Computed values

DFT (PBEsol) run on orthorhombic Mg3N3Nb (Cmcm, orthorhombic) finished: largest normal-mode wavenumber at the simulation cell's Brillouin-zone center = 823.3 cm⁻¹
DFT (LDA) run on hexagonal CuNSSi (P6_3mc, hexagonal) finished: ΔH_f = 0.4 eV/atom